Computed values

compound & space group & case & theory & remark & result \\
\hline
decomposition of Al(CH$_{3}$)$_{3}$* to Al(CH$_{3}$)$_{2}$* + CH$_{3}$* on the (110) face of RhAl terminated by both aluminum and rhodium and carrying 15.8 Al adatoms per square nanometer & - & A = 1.01 nm² & optB88-vdW//rev-vdW-DF2 & this method puts whole depositions too far uphill; the surface itself rearranges & reaction energy for separately adsorbed reactants and products -0.17 eV \\
the reaction SiHOC(CF3)(CHC(CF3)(O))* → hfac* + SiH* on Rh(100) & - & hfac: hexafluoroacetylacetonate & optB88-vdW//rev-vdW-DF2 & not checked against measurements & reaction energy for separately adsorbed reactants and products -0.42 eV \\
hexagonal BN & - & C$_\text{B}$-C$_\text{B}$, at the measured lattice, charge +1, spin 1/2, about C2v symmetry, nucleus: B with 3 N at 1.43 to 1.47 Å, 2.51 Å from the atom with the most spin, mean of 2 alike & DFT-HSE06 & in a test radical the isotropic part was over 25% off the all-electron value & isotropic component of the boron-11 hyperfine interaction -0.78 MHz; ¹¹B anisotropic hyperfine constant b (A∥ = a + 2b) -0.92 MHz \\
hexagonal La$_{2}$O$_{3}$ & - & vanadium substituting for lanthanum, N↑ − N↓ equivalent to 1 μB at q = +3 and 0 μB at q = +2 & DD-r²SCAN & the host itself traps this carrier about as well & (+3/+2) CTL above the VBM 1.03 eV; (+3/+2) CTL below the CBM 5.00 eV \\
MoP & P-6m2 & free-standing 3.02 nm thick (0001) film, 19 atomic layers, both faces Mo-terminated, with 5.5 O atoms/nm² adsorbed in an ordered layer on the top face, 300 K, current along [1-100] & PBEsol on rescaled r²SCAN geometries & not checked against measurements & ballistic-limit G/W 22.3 G₀/nm; ballistic conductance normalised to cross-sectional area 0.577 ×10¹⁵ S/m²; ballistic conductance per unit area relative to bulk 0.931; σ/σ$_{bulk}$ (same constant τ) 0.655; ballistic conductance normalized to the clean-film value in the same crystallographic direction 0.919 \\
a-InZnO (In:Zn = 5:1) & - & O atom (bonded to 4 In; 3.58 Å from the defect) at an O vacancy (charge 0; the missing O was bonded to 3 In; nearest metals In at 1.7 Å, In at 1.8 Å, In at 2.1 Å, In at 3.5 Å and In at 3.8 Å) & LAK on r²SCAN geometries & such values missed their lab check; a learned potential made the glass; it may ionize in a larger cell & ¹⁷O QCC (C_Q) -2.31 MHz \\
bare Mo(110) surface & - & band of the wag of CH2 bonded to three Mo (one mode per cell) at the reacting site after the step Me* → CH2* + H* (earlier: Me is adsorbed alone), simulation cell of 1.1 nm² & r²SCAN+rVV10 & such values missed their lab check in r2SCAN+rVV10; the product may have lower forms & ν̃_harm 669 cm^-1; harmonic wavenumber after deuteration (H → D) 536 cm^-1 \\
amorphous In-Ga-Zn oxide (In:Ga:Zn = 2:1:3) & - & Zn atom (bonded to 4 O; 3.91 Å from the defect) at interstitial H (charge -1; as H on metal; nearest metals Zn at 1.7 Å, Zn at 1.9 Å, Zn at 2.5 Å, Zn at 2.8 Å and Zn at 3.1 Å) & HSE06 on r²SCAN geometries & such values missed their lab check; a learned potential made the glass; usually not the lowest form at this charge; includes a lasting rearrangement of the glass & ⁶⁷Zn quadrupolar coupling constant C_Q 20.2 MHz \\
interstitial H near the interface of amorphous La2O3 on amorphous SiO2 & - & 3.0 Å into the amorphous La2O3 from interface 2, bonded to 1 La + 1 O at charge +1, bonded to 3 La at charge -1 & DFT-r2SCAN & one site in one model; a metastable level in HSE06; the H stays a proton, with its electrons on the stack's own atoms; not converged with the cell's size; its depth differs with its charge; the same calculation in HSE06 missed its lab check & thermodynamic charge-state transition energy (0/-1) measured from the valence band top of amorphous La$_{2}$O$_{3}$ 0.70 eV \\
(101) surface of α-cristobalite SiO$_{2}$ with a single-silanol density of 4.9 nm⁻² & - & C atom (in C12H14Hf; bonded to 3 H and C; one of 2 alike) of the adsorbed product of the step O-Hf(MeCp)2(OMe)* + H → O-Hf(MeCp)2* + MeOH (earlier: Hf(MeCp)2Me(OMe) binds at O-H and loses Me as CH4), adsorption density 0.61 nm⁻² & r²SCAN ΔSCF on r²SCAN+rVV10 geometries & not checked against measurements; the product may have lower forms & core-level C 1s binding-energy shift (relative to C bonded to 3 H and C in gaseous Hf(MeCp)2Me(OMe)) -0.30 eV; initial-state part of the C 1s shift (relative to C bonded to 3 H and C in gaseous Hf(MeCp)2Me(OMe)) 0.35 eV \\
HfB$_{2}$ & P6/mmm & cleavage fracture on (0001) planes, AlB$_{2}$-type, cleaved between atomic layers 1.74 Å apart to give B- and Hf-terminated surfaces & DFT-r2SCAN & r2SCAN probably overstates the clean faces' magnetism & unrelaxed E$_{sep}$ (opening δ = 0.15 Å) 0.203 J/m^2; unrelaxed E$_{sep}$ (opening δ = 0.3 Å) 0.703 J/m^2; unrelaxed E$_{sep}$ (opening δ = 0.45 Å) 1.377 J/m^2; unrelaxed E$_{sep}$ (opening δ = 0.6 Å) 2.111 J/m^2; unrelaxed E$_{sep}$ (opening δ = 0.67 Å) 2.474 J/m^2; unrelaxed E$_{sep}$ (opening δ = 0.8 Å) 3.147 J/m^2 \\
CeO$_{2}$ & Fm$\bar{3}$m & (110)-oriented surface, cubic fluorite, top and bottom both Ce+O terminated, layer spacing 1.92 Å at the cleavage plane, slab thickness 15.4 Å, 1×1 cell, relaxed, O site at depth 1.88 Å relative to the top atom & DFT-r2SCAN & may depend on the slab's thickness & z − z$_{bulk}$ (z along the outward surface normal) 0.00 angstrom; in-plane displacement from the bulk position 0.01 angstrom; partial charge from Bader analysis -1.19 e; minimum O-Ce distance 2.212 angstrom \\